First-principles data

NiCl₂(s) in R-3m, etch reaction NiCl2(s) + THF(g) → NiCl2(THF)(g)
functional: HSE06-D3(BJ)//r²SCAN+rVV10
remark: only r2SCAN+rVV10 has a lab check's verdict
energy change of the overall reaction per etched atom: 1.55 eV